Simulation summary

Task: estimate the SOGGA result for tetragonal Sc$_2$Sb(101) surface (P4/nmm, #129) (film thickness 14.7 Å).
Answer: work function 2.7 eV

Task: estimate the optB86b-vdW result for a (100)-oriented surface of Mn2YSi2 (I4/mmm, #139) (5.8 Å film).
Answer: work function 4.3 eV